Simulation summary

At the PBEsol level, the band of the O-H stretch of OH bonded to Si (one mode per cell) at the reacting site after the step O-HfCl3* + tBuOH → O-HfCl2(OtBu)* + HCl (earlier: HfCl4 binds at O-H and loses Cl as HCl) on SiO2(101) (α-cristobalite, 4.9 single silanols/nm²) (cell area 1.6 nm²) (remark: the product may have lower forms) shows a d_avg of the bonds involved in the stretching mode of 0.977 angstrom.